DFT results

We ran r2SCAN with spin-orbit coupling in second variation on Cr5Te8 (P-3m1) and found that its orbital moment mL of the most magnetic atom calculated with r²SCAN is -0.012 Bohr magnetons.

We ran r2SCAN with spin-orbit coupling in second variation on CaCu5-type YCo5 and found that its orbital moment mL of the most magnetic atom calculated with r²SCAN is 0.104 Bohr magnetons.